DFT results

CuCrO4 (Cmcm), +0.8% uniaxial strain along [100] by r2SCAN meta-GGA -> nearest-neighbor distance averaged over all atoms 1.709 Å, shortest O–X distance (X in the first shell) 1.642 Å, maximum distance from O to its first-shell neighbors 1.698 Å, average transverse strain -0.324 %
hexagonal LuCo3CuC (P6/mmm) by TASK -> density of electronic states g(E) within roughly 0.4 eV on either side of the Fermi level 0.887 states/eV per atom
rhombohedral Pb4SnSe2Te3 (R3m) by PET-OMAD-S (machine-learned potential) -> heat of formation -0.41 eV per atom
monoclinic Ba2BiSb3Se8 (Cm) by MACE-MPA-0+D3(BJ) (machine-learned potential) -> heat of formation -0.78 eV per atom
trigonal elemental sulfur (P3_221), +3% equibiaxial strain in (11-20) by B3LYP -> calculated minimum direct energy gap 3.523 eV
monoclinic Ni7PdAl4 (Pm) by HSE06 hybrid DFT -> heat of formation -0.56 eV per atom
trigonal Hf2RhCu3Al2 (P3m1) by optPBE-vdW (remark: doubtful: it includes the strain energy of another functional's geometry) -> heat of formation -0.47 eV per atom
monoclinic Ni2GeSi (P2_1) by LAK (remark: doubtful: it includes the strain energy of another functional's geometry) -> heat of formation -0.09 eV per atom